First-principles data

K₂Sn₂Se₅ (C2/c, monoclinic), at T = 300 K
functional: r2SCAN+rVV10
lattice thermal conductivity within one 100 nm grain (a): 0.56 W/(m K)
lattice thermal conductivity within one 100 nm grain (b): 0.41 W/(m K)
lattice thermal conductivity within one 100 nm grain (c): 0.64 W/(m K)

Ba3SrCa2Te6 (C2/m), at 300 K
functional: r2SCAN+rVV10
lattice thermal conductivity within one 100 nm grain (a): 2.7 W/(m K)
lattice thermal conductivity within one 100 nm grain (b): 2.9 W/(m K)
lattice thermal conductivity within one 100 nm grain (c): 2.9 W/(m K)

Sc₂Se₃ (R3̄, rhombohedral), at T = 600 K
functional: DFT-r2SCAN
lattice thermal conductivity within one 100 nm grain (a): 1.9 W/(m K)
lattice thermal conductivity within one 100 nm grain (b): 1.9 W/(m K)
lattice thermal conductivity within one 100 nm grain (c): 1.3 W/(m K)

AgGaSiS4 (I-4), at 300 K
functional: DFT-r2SCAN
lattice thermal conductivity within one 100 nm grain (a): 1.5 W/(m K)
lattice thermal conductivity within one 100 nm grain (b): 1.5 W/(m K)
lattice thermal conductivity within one 100 nm grain (c): 1.7 W/(m K)

BaNdCuO₂(BO₃) (P4bm, tetragonal), at T = 600 K
functional: DFT-r2SCAN
lattice thermal conductivity within one 100 nm grain (a): 1.9 W/(m K)
lattice thermal conductivity within one 100 nm grain (b): 1.9 W/(m K)
lattice thermal conductivity within one 100 nm grain (c): 0.90 W/(m K)

Zr₂NiRuBi₂ (I4̄2d, tetragonal), at T = 300 K
functional: DFT-r2SCAN
lattice thermal conductivity within one 100 nm grain (a): 5.8 W/(m K)
lattice thermal conductivity within one 100 nm grain (b): 5.8 W/(m K)
lattice thermal conductivity within one 100 nm grain (c): 5.3 W/(m K)

RuAsP (P2/m), at 600 K
functional: DFT-r2SCAN
lattice thermal conductivity within one 100 nm grain (a): 8.8 W/(m K)
lattice thermal conductivity within one 100 nm grain (b): 9.9 W/(m K)
lattice thermal conductivity within one 100 nm grain (c): 9.2 W/(m K)

CrGeSbO6 (P42nm), at 600 K
functional: r2SCAN+U
lattice thermal conductivity within one 100 nm grain (a): 9.0 W/(m K)
lattice thermal conductivity within one 100 nm grain (b): 9.0 W/(m K)
lattice thermal conductivity within one 100 nm grain (c): 9.8 W/(m K)